Calculated properties

CsCl-type ClRb | PBE | relative permittivity εr (electronic contribution, averaged over directions) 2.587; vs experiment: ClRb (phase not stated): electronic permittivity = 2.19 (4 K)
tetragonal CaO₉Sr₂Ti₃ (P4/mmm), at 3 GPa | PBEsol | average volume per atom 11.5 Å3/atom
rhombohedral Ag₃BrS (R3), with the lattice vectors of Ag₃SI | PBEsol | electron effective mass 0.18 mₑ
monoclinic Ge₃Pd₄Si (Pm), at 20 GPa | LDA | electronic density of states near the Fermi level (within about 0.2 eV) 0.228 states/eV per atom
cubic Cr₂CuO₄, under biaxial strain of +0.75% in the (111) plane | PBE | a-axis lattice constant 8.394 angstrom | density ρ 5.201 g/cm^3 | mean nearest-neighbour (NN) spacing 1.990 angstrom | minimum first-shell coordination distance d_min of Cu 2.017 angstrom | first-shell Cu bond distance (max.) 2.024 angstrom | strain perpendicular to the (111) plane -0.699 %; vs experiment: unstrained Cr2CuO4 (spinel, Fd-3m): a = 8.35 Å; unstrained Cr2CuO4 (phase not stated): density = 5.4 g/cm³ (tetragonal crystals)
trigonal Ga₃InSSe₃ (P3m1), under biaxial strain of -0.8% in the (0001) plane | PBE+D3(BJ) (remark: doubtful) | c lattice constant 15.96 angstrom
orthorhombic GeO₈Ti₃ (Pmmm) | PBEsol | density ρ 4.694 g/cm^3 | mean nearest-neighbour (NN) spacing 1.928 angstrom | a-axis lattice constant 2.919 angstrom | lattice constant b 6.452 angstrom | c lattice constant 6.467 angstrom | mean distance d_avg of the 6 nearest atoms from the Ti site 1.949 angstrom
FeCo2CSn (P4/mmm), +3.38% shear strain between [001] and [110] | PBE | magnetization M 0.48 μB per atom
Cr3Mn3Ir2 (P-6m2) | SevenNet-l3i5 (machine-learned potential) | ΔHf -0.17 eV/atom
rhombohedral C₃Ge₅Si₂ (R3m), +3.6% shear deformation between [0001] and [112̄0] | GFN1-xTB (tight binding) | electronic density of states near the Fermi level (within about 0.2 eV) 0.103 states/eV per atom | energy relative to the unstrained structure -2.338 meV atom⁻¹ | shear component of the stress tensor 0.423 GPa
cubic MoNiTaW (F4̄3m) | PW91 (remark: doubtful: it includes the strain energy of another functional's geometry) | ΔHf 0.07 eV/atom
tetragonal AlCuNi (I4̄m2) | PBE | a-axis lattice constant 3.980 angstrom | c lattice constant 5.460 angstrom | density ρ 5.731 g/cm^3 | mean nearest-neighbour (NN) spacing 2.413 angstrom
trigonal SSeZn₂ (P3m1) | PET-MAD-S 1.6 (machine-learned potential) | ΔHf -0.93 eV/atom
orthorhombic AgNO₂ (Imm2), +2.4% [100] uniaxial strain, lateral dimensions fixed | LDA (remark: without LO-TO splitting) | highest optical phonon frequency at Γ 1304 cm-1
hexagonal S₂Sn (P6₃/mmc) | RPBE (remark: doubtful) | electronic density of states near the Fermi level (within about 0.2 eV) 0.124 states/eV per atom
RbKAu2 (Fm-3m), at 2 GPa | optB88-vdW (remark: without LO-TO splitting) | highest optical phonon frequency at Γ 152 cm-1